Computed values

According to transition-state theory on ωB97M-V//r2SCAN+rVV10, HfCl4 adsorbed on a full inhibitor layer of aniline (bound by aniline + OH* → C6H6N* + H2O; 3.9 per nm²), less one molecule per cell, on a-Ta2O5 with an OH site density of 4.7 sites/nm² (1.27 nm² cell) (remark: not checked against measurements; one patch of a glass that a learned potential made; the slab has a lower form; with estimated vibrations) has an Arrhenius activation energy of molecular desorption at 250 °C of 1.31 eV, a log10[k_des,mol (s⁻¹)] at 150 °C of 2.1, a log10[k_des,mol (s⁻¹)] at 250 °C of 5.1 and a log10[k_des,mol (s⁻¹)] at 350 °C of 7.1.
At the transition-state theory on optB88-vdW//r2SCAN+rVV10 level, chlorotrimethylsilane adsorbed on SiOCH, modeled as methylated amorphous SiO2 with 2.8 Si-CH3 and 1.4 OH per nm² (1.45 nm² cell) (remark: not checked against measurements; one patch of a glass that a learned potential made; the slab may have a lower form) shows an Arrhenius activation energy of molecular desorption at 250 °C of 0.67 eV, a log10[k_des,mol (s⁻¹)] at 150 °C of 8.2, a log10[k_des,mol (s⁻¹)] at 250 °C of 9.8, a log10[k_des,mol (s⁻¹)] at 350 °C of 10.8 and a log10[k_des,mol (s⁻¹)] at 450 °C of 11.5.
At the transition-state theory on rev-vdW-DF2//r2SCAN+rVV10 level, bis(ethylbenzene)molybdenum adsorbed on a full inhibitor layer of aniline (bound by aniline → C6H6N* + ½ H2; 4.5 per nm²), less one molecule per cell, on clean TiN(100) surface (1.78 nm² cell) (remark: not checked against measurements; a structure isn't fully relaxed; with estimated vibrations) shows an Arrhenius activation energy of molecular desorption at 250 °C of 0.64 eV, a log10[k_des,mol (s⁻¹)] at 150 °C of 10.8 and a log10[k_des,mol (s⁻¹)] at 250 °C of 12.3.
According to transition-state theory on optB88-vdW//r2SCAN+rVV10, pyridine adsorbed on non-crystalline Si3N4 with 4.3 surface NH2 and 4.3 surface NH per square nanometer (1.16 nm² cell) (remark: not checked against measurements; one patch of a glass that a learned potential made; the slab has a lower form) has an Arrhenius activation energy of molecular desorption at 250 °C of 0.63 eV, a log10[k_des,mol (s⁻¹)] at 150 °C of 9.5, a log10[k_des,mol (s⁻¹)] at 250 °C of 10.9, a log10[k_des,mol (s⁻¹)] at 350 °C of 11.9 and a log10[k_des,mol (s⁻¹)] at 450 °C of 12.6.
According to transition-state theory on rev-vdW-DF2//r2SCAN+rVV10, (cyclopentadienyl)tris(dimethylamido)hafnium adsorbed on a full inhibitor layer of 1,3-dimethylimidazol-2-ylidene (bound by IMe → C5H7N2* + ½ H2; 3.4 per nm²), less one molecule per cell, on W (110), bare (1.48 nm² cell) (remark: not checked against measurements; its electronic state is in doubt; with estimated vibrations) has an Arrhenius activation energy of molecular desorption at 250 °C of 0.71 eV, a log10[k_des,mol (s⁻¹)] at 150 °C of 10.7 and a log10[k_des,mol (s⁻¹)] at 250 °C of 12.3.
At the transition-state theory on rev-vdW-DF2//r2SCAN+rVV10 level, dichlorobis(cyclopentadienyl)hafnium adsorbed on a full inhibitor layer of (dimethylamino)trimethylsilane (bound by SiMe3(NMe2) + H* → SiC3H9* + C2H7N; 2.5 per nm²), less one molecule per cell, on amorphous HfO2 with 6.7 OH per nm² (1.19 nm² cell) (remark: not checked against measurements; one patch of a glass that a learned potential made; with estimated vibrations) shows an Arrhenius activation energy of molecular desorption at 250 °C of 0.83 eV, a log10[k_des,mol (s⁻¹)] at 150 °C of 7.7, a log10[k_des,mol (s⁻¹)] at 250 °C of 9.6 and a log10[k_des,mol (s⁻¹)] at 350 °C of 10.9.
According to transition-state theory on rev-vdW-DF2//r2SCAN+rVV10, (cyclopentadienyl)tris(dimethylamido)hafnium adsorbed on a full inhibitor layer of CF3COOH (bound by CF3COOH → C2O2F3* + ½ H2; 6.1 per nm²) on Cu (111), bare (1.48 nm² cell) (remark: not checked against measurements; the adsorbed precursor is ionized, so this holds only at about one per cell; with estimated vibrations) has an Arrhenius activation energy of molecular desorption at 250 °C of 0.88 eV, a log10[k_des,mol (s⁻¹)] at 150 °C of 8.6, a log10[k_des,mol (s⁻¹)] at 250 °C of 10.7 and a log10[k_des,mol (s⁻¹)] at 350 °C of 12.0.
At the transition-state theory on r2SCAN+rVV10 level, H2O adsorbed on a full inhibitor layer of trimethoxy(propyl)silane (bound by Si(nPr)(OMe)3 → SiC5H13O2* + CH2O* + ½ H2; 2.0 per nm²) on Mo (110), bare (1.54 nm² cell) (remark: this method missed its lab check on layers' densities and losses) shows an Arrhenius activation energy of molecular desorption at 250 °C of 0.51 eV, a log10 of the desorption prefactor of the molecularly adsorbed species in s⁻¹ at 250 °C of 16.5, a log10[k_des,mol (s⁻¹)] at 150 °C of 10.4, a log10[k_des,mol (s⁻¹)] at 250 °C of 11.6, a log10[k_des,mol (s⁻¹)] at 350 °C of 12.4 and a log10[k_des,mol (s⁻¹)] at 450 °C of 12.9.
According to transition-state theory on rev-vdW-DF2//r2SCAN+rVV10, bis(ethylcyclopentadienyl)ruthenium adsorbed on a full inhibitor layer of chlorotrimethylsilane (bound by SiMe3Cl → SiC3H8Cl* + ½ H2; 1.9 per nm²), less one molecule per cell, on bare Ru(0001) (1.57 nm² cell) (remark: not checked against measurements; the inhibitors move aside, over an unknown barrier; the reference layer relaxed to a lower form; with estimated vibrations) has an Arrhenius activation energy of molecular desorption at 250 °C of 1.61 eV, a log10[k_des,mol (s⁻¹)] at 150 °C of -0.8, a log10[k_des,mol (s⁻¹)] at 250 °C of 3.0 and a log10[k_des,mol (s⁻¹)] at 350 °C of 5.4.
At the transition-state theory on r2SCAN+rVV10 level, GaCl3 adsorbed on a full inhibitor layer of (dimethylamino)trimethylsilane (bound by SiMe3(NMe2) + H* → SiC3H9* + C2H7N; 2.7 per nm²), less one molecule per cell, on a-Al2O3 with an OH site density of 7.2 sites/nm² (1.11 nm² cell) (remark: not checked against measurements; one patch of a glass that a learned potential made; the slab has a lower form; with estimated vibrations) shows an Arrhenius activation energy of molecular desorption at 250 °C of 2.08 eV, a log10 of the desorption prefactor of the molecularly adsorbed species in s⁻¹ at 250 °C of 18.5, a log10[k_des,mol (s⁻¹)] at 150 °C of -6.3, a log10[k_des,mol (s⁻¹)] at 250 °C of -1.5 and a log10[k_des,mol (s⁻¹)] at 350 °C of 1.7.
According to transition-state theory on HSE06-D3(BJ)//r2SCAN+rVV10, tricarbonyl(trimethylenemethane)ruthenium adsorbed on a full inhibitor layer of acetic acid (bound by AcOH + OH* → C2H3O2* + H2O; 4.1 per nm²), less one molecule per cell, on a-TiO2 with an OH site density of 4.1 sites/nm² (1.46 nm² cell) (remark: not checked against measurements; one patch of a glass that a learned potential made; with estimated vibrations) has an Arrhenius activation energy of molecular desorption at 250 °C of 0.81 eV, a log10[k_des,mol (s⁻¹)] at 150 °C of 7.9, a log10[k_des,mol (s⁻¹)] at 250 °C of 9.8 and a log10[k_des,mol (s⁻¹)] at 350 °C of 11.0.